Simulation summary

## Rh2NpAs2 [I4/mmm, #139]
PBE results
ΔEf: -0.55 eV atom⁻¹